We ran PBEsol on La4LuSc3O12 (P-1) (+1% uniaxial strain along [001]) (remark: doubtful) and found that its harmonic mean of the directional hole effective masses is 1.101 mₑ.

When WMo3Te8 (Pmm2) (+1% uniaxial strain along [100]) is calculated with rev-vdW-DF2, the harmonic mean of the directional hole effective masses is 1.461 mₑ, the strain energy is 0.857 meV/atom and the uniaxial tensile stress (negative in compression) is 1.129 GPa.

When Na3SbS3 (R3c) (at 6 GPa) is calculated with PBEsol, the harmonic mean of the directional hole effective masses is 0.574 mₑ.

When WMoS2Se2 (P3m1) (+1.5% biaxial strain in the (0001) plane) is calculated with GFN1-xTB (tight binding), the harmonic mean of the directional hole effective masses is 0.651 mₑ, the strain energy is 4.865 meV/atom and the average in-plane normal stress (+ tensile, − compressive) is 2.758 GPa.

We ran WC on Pb2ZrTiO6 (P4/mmm) and found that its harmonic mean of the directional hole effective masses is 0.431 mₑ.

We ran TPSS on Al8As7Sb (Pm) (+2.4% uniaxial strain along [010]) and found that its harmonic mean of the directional hole effective masses is 0.323 mₑ.

We ran PBE+D3(BJ) on In3TeSeS (Cm) (-1% biaxial strain in the (100) plane) and found that its harmonic mean of the directional hole effective masses is 0.214 mₑ, its strain energy is 0.956 meV/atom and its average in-plane normal stress (+ tensile, − compressive) is -0.512 GPa.

When wurtzite CdSe (P63mc) (at 2 GPa) is calculated with LDA, the harmonic mean of the directional hole effective masses is 0.142 mₑ. In experiments on CdSe (P63mc) at ambient pressure, the hole mass is 0.6 m_e (density-of-states).

We ran PBEsol on K2PdCl4 (P4/mmm) (remark: doubtful) and found that its harmonic mean of the directional hole effective masses is 2.649 mₑ.

We ran r2SCAN on GeC3O8 (C2) (+3% uniaxial strain along [100]) and found that its harmonic mean of the directional hole effective masses is 2.020 mₑ, its strain energy is 3.142 meV/atom and its uniaxial tensile stress (negative in compression) is 4.165 GPa.

When CuAu-ordered AlInAs2 (P-4m2) (-0.8% uniaxial strain along [110]) is calculated with PBE, the harmonic mean of the directional hole effective masses is 0.119 mₑ, the strain energy is 0.367 meV/atom and the uniaxial tensile stress (negative in compression) is -0.454 GPa.

We ran LDA on SnF4 (I4/mmm) (-1.6% biaxial strain in the (001) plane) and found that its harmonic mean of the directional hole effective masses is 2.678 mₑ, its strain energy is 8.077 meV/atom and its average in-plane normal stress (+ tensile, − compressive) is -5.799 GPa.

When InGa2AlAs4 (Cm) (-1.5% uniaxial strain along [001]) is calculated with PBE, the harmonic mean of the directional hole effective masses is 0.112 mₑ.

We ran WC on Rb2Se (P63/mmc) (at 0.5 GPa) and found that its harmonic mean of the directional hole effective masses is 0.578 mₑ.

We ran PBE on MgZn2Te3 (P-4m2) (+6.75% shear strain between [100] and [001]) and found that its harmonic mean of the directional hole effective masses is 0.281 mₑ.

We ran LDA on LaBiAl2O6 (I-42m) (+0.75% uniaxial strain along [100]) (remark: doubtful) and found that its harmonic mean of the directional hole effective masses is 1.429 mₑ.

When Sn3GeO4 (C2/m) (+3% uniaxial strain along [001]) is calculated with PBEsol (remark: doubtful: the gap is so narrow that the bands may be inverted), the harmonic mean of the directional hole effective masses is 2.163 mₑ.

We ran PBEsol on BaSrHf2O6 (Cmmm) and found that its harmonic mean of the directional hole effective masses is 1.191 mₑ.

When W3MoS8 (Imm2) (+1% uniaxial strain along [100]) is calculated with PBE+D3(BJ), the harmonic mean of the directional hole effective masses is 0.645 mₑ, the strain energy is 1.174 meV/atom and the uniaxial tensile stress (negative in compression) is 2.260 GPa.

When CaCdAsI (Pmm2) (at 1 GPa) is calculated with AM05 (remark: doubtful), the harmonic mean of the directional hole effective masses is 1.863 mₑ.

When TiO2(B) is calculated with LAK, the harmonic mean of the directional hole effective masses is 3.754 mₑ. Experimentally, TiO2 (anatase, I41/amd) has a hole mass of 0.8 m_e (298 K).

We ran PBEsol on CsO (Immm) (+3% uniaxial strain along [001]) and found that its harmonic mean of the directional hole effective masses is 1.534 mₑ, its strain energy is 2.822 meV/atom and its uniaxial tensile stress (negative in compression) is 1.243 GPa.

We ran GFN1-xTB (tight binding) on WSSe (P-3m1) (+1% uniaxial strain along [11-20]) and found that its harmonic mean of the directional hole effective masses is 0.708 mₑ, its strain energy is 1.009 meV/atom and its uniaxial tensile stress (negative in compression) is 1.777 GPa.

When Ge2CO6 (C2) (+1.5% shear strain between [010] and [100]) is calculated with r2SCAN, the harmonic mean of the directional hole effective masses is 3.583 mₑ.

When Zr3TiO6Se2 (Pm) (at 3 GPa) is calculated with SCAN (remark: doubtful), the harmonic mean of the directional hole effective masses is 0.607 mₑ.

We ran GFN1-xTB (tight binding) on GeSi2N4 (Cc) (-1.5% biaxial strain in the (001) plane) (remark: doubtful) and found that its harmonic mean of the directional hole effective masses is 2.634 mₑ.

When La3YO6 (Cm) (-2% biaxial strain in the (001) plane) is calculated with PBEsol (remark: doubtful), the harmonic mean of the directional hole effective masses is 1.892 mₑ.

When Tl2Y2S3O (Pm) (+2% biaxial strain in the (001) plane) is calculated with PBEsol, the harmonic mean of the directional hole effective masses is 0.419 mₑ, the strain energy is 6.036 meV/atom and the average in-plane normal stress (+ tensile, − compressive) is 2.067 GPa.

When HfZrGe2O8 (Pm) is calculated with PBE, the harmonic mean of the directional hole effective masses is 2.886 mₑ.

When Ge2Sc2Te5 (P-3m1) is calculated with PBEsol, the harmonic mean of the directional hole effective masses is 0.704 mₑ.

We ran PBEsol on BaPbCu4O4 (I-4m2) (remark: doubtful) and found that its harmonic mean of the directional hole effective masses is 2.156 mₑ.

When AlBN2 (P-4m2) (+2% biaxial strain in the (100) plane) is calculated with r2SCAN (remark: doubtful), the harmonic mean of the directional hole effective masses is 0.724 mₑ.